{"formula": "zircon (ZrSiO4)", "case": "+1.5% uniaxial strain parallel to [001]", "xc": "PBEsol", "avg. transverse strain εT [%]": -0.471}
{"formula": "alpha-quartz germanium(IV) oxide", "case": "ε_biax = +2% in the (10-10) plane, all other strains zero", "xc": "rigid-ion Morse (force field)", "remark": "doubtful", "strain-induced change in total energy [meV per atom]": 2.172, "mean biaxial stress (tension positive) [GPa]": 1.833}
{"formula": "TiNiGeSi", "sg": "Pm", "case": "+2% uniaxial strain along [100]", "xc": "PBEsol", "density of states N(E) averaged over approximately EF ± 0.2 eV [states/eV per atom]": 0.582, "strain-induced change in total energy [meV per atom]": 2.664, "uniaxial stress (+ tensile, − compressive) [GPa]": 3.305}
{"formula": "ReMo3Te8", "sg": "Pmm2, orthorhombic", "xc": "r²SCAN+rVV10", "V/N [Å³/atom]": 25.7}
{"formula": "fluorite-type cobalt disilicide", "case": "+3% uniaxial strain parallel to [111]", "xc": "LDA (VWN)", "density of states N(E) averaged over approximately EF ± 0.2 eV [states/eV per atom]": 0.366, "average band velocity magnitude at EF [10⁵ m/s]": 7.057}
{"formula": "Na2Te3", "sg": "Cmce", "xc": "PBE+D3", "remark": "doubtful: it relaxed to a cell whose proportions differ from the given one's by over 8%", "harmonic average of the effective mass of holes over crystal directions [m_e]": 0.413}
{"formula": "GaInScN3", "sg": "P3m1, trigonal", "case": "+2.25% uniaxial strain parallel to [1-100]", "xc": "PET-MAD-S 1.6 (machine-learned potential)", "V/N [Å³/atom]": 13.9}
{"formula": "wurtzite aluminum monophosphide", "xc": "BLYP", "calculated minimum direct energy gap [eV]": 2.366, "expt.": "AlP (zincblende, F-43m): smallest direct gap = 3.63 eV (at zone centre, extrapolated to 0 K)"}
{"formula": "theta-Ga2Cu", "case": "+1% uniaxial strain parallel to [110]", "xc": "PBE", "unit-cell edge length a [Å]": 2.870, "unit-cell parameter c [Å]": 5.854, "D_calc [g/cm³]": 6.993, "mean distance to the closest neighbouring atom [Å]": 2.562, "minimum first-shell distance around Ga [Å]": 2.536, "maximum first-shell Ga–neighbour separation r_max [Å]": 2.870, "expt.": "unstrained Ga2Cu (tetragonal, P4/mmm): a = 2.83, c = 5.84 Å (3-atom cell)"}
{"formula": "CdTi2", "sg": "I4/mmm, tetragonal", "xc": "MACE-MPA-0 (machine-learned potential)", "remark": "without LO-TO splitting", "highest Γ-point phonon frequency [1/cm]": 265}
{"formula": "NiTi3Si8", "sg": "Pm-3m, cubic", "xc": "vdW-DF-C09", "V/N [Å³/atom]": 16.5}
{"formula": "AlCuAgNi", "sg": "F-43m, cubic", "xc": "PBE", "unit-cell edge length a [Å]": 6.026, "D_calc [g/cm³]": 7.804, "mean distance to the closest neighbouring atom [Å]": 2.609}
{"formula": "NbScN2O", "sg": "Cmmm, orthorhombic", "xc": "PBE", "remark": "without LO-TO splitting", "highest Γ-point phonon frequency [1/cm]": 829}
{"formula": "LaAlO3", "sg": "Imma", "case": "+3.6% biaxial strain in the (001) plane", "xc": "HSE06@PBE", "calculated minimum direct energy gap [eV]": 5.528, "expt.": "unstrained LaAlO3 (perovskite, R-3c): band gap = 5.6 eV"}
{"formula": "SiGe", "sg": "R-3m, rhombohedral", "case": "-2% uniaxial strain parallel to [11-20]", "xc": "PBE", "unit-cell parameter c [Å]": 19.47, "D_calc [g/cm³]": 3.832, "mean distance to the closest neighbouring atom [Å]": 2.388, "minimum first-shell distance around Ge [Å]": 2.413, "maximum first-shell Ge–neighbour separation r_max [Å]": 2.492, "avg. transverse strain εT [%]": 0.384}
{"formula": "CoFe7", "sg": "Im-3m, cubic", "xc": "PBEsol", "V/N [Å³/atom]": 10.9}
{"formula": "Ir2PdNiSi4", "sg": "Pm", "xc": "SevenNet-0 (machine-learned potential)", "remark": "doubtful: it relaxed to a cell whose proportions differ from the given one's by over 8%", "bulk modulus B [GPa]": 174}
{"formula": "InCu7O4", "sg": "C2/m", "xc": "SevenNet-l3i5 (machine-learned potential)", "remark": "doubtful: it relaxed to a cell whose proportions differ from the given one's by over 8%; without LO-TO splitting", "highest Γ-point phonon frequency [1/cm]": 620}
{"formula": "Sn5Se2Te3", "sg": "R-3m, rhombohedral", "xc": "PBEsol", "V/N [Å³/atom]": 29.1}
{"formula": "RuRhCo6", "sg": "Pmm2", "case": "+3.6% shear strain between [010] and [001]", "xc": "PBEsol", "mean distance to the closest neighbouring atom [Å]": 2.415, "minimum first-shell distance around Ru [Å]": 2.501, "maximum first-shell Ru–neighbour separation r_max [Å]": 2.581}
{"formula": "Ti3ZrO8", "sg": "P2/m, monoclinic", "case": "-3% equibiaxial strain in (100)", "xc": "PET-OMAD-S (machine-learned potential)", "strain-induced change in total energy [meV per atom]": 18.71, "mean biaxial stress (tension positive) [GPa]": -9.056}
{"formula": "SnGe2SeTe2", "sg": "P3m1, trigonal", "xc": "r²SCAN", "me* [m_e]": 0.25}
{"formula": "SbTaF8", "sg": "C2/m", "xc": "PBE+D3(BJ)", "unit-cell edge length a [Å]": 9.002, "cell parameter along the b axis [Å]": 4.203, "unit-cell parameter c [Å]": 9.066, "D_calc [g/cm³]": 5.028, "mean distance to the closest neighbouring atom [Å]": 1.986, "β (conventional cell) [degrees]": 118.9}
{"formula": "ZnCdS2", "sg": "P-4m2, tetragonal", "case": "+1% uniaxial strain parallel to [110]", "xc": "PBE", "calculated minimum direct energy gap [eV]": 1.576}